Simulation summary

Within PBE, SnCSi22 in P1 (remark: doubtful: it includes the strain energy of another functional's geometry) is found to have an energy of mixing from SnSi11 and CSi11 in the C2 structure of 10.53 meV/atom.